Simulation summary

Calculations on Sn3PbTe4 (space group Pm-3m, No. 221) (under 6 GPa) with LDA yield a volume of 27.8 Å³/atom.

Calculations on NbMo3S4Se4 (space group P-6m2) with GFN1-xTB (tight binding) (remark: doubtful: it relaxed to a cell whose proportions differ from the given one's by over 8%) yield a computed band gap of 0.00 eV.

With GGA-PBEsol, we obtain for GdCoGe3 (space group Cmmm, No. 65) a computed band gap of 0.00 eV.

Calculations on MgCdS2 (space group P3m1) (+1% biaxial strain in the (10-10) plane) with GGA-PBEsol yield a hole mass (harmonic mean over directions) of 0.506 m_e, an energy relative to the unstrained cell of 1.095 meV/atom and a mean in-plane stress, positive in tension of 0.778 GPa.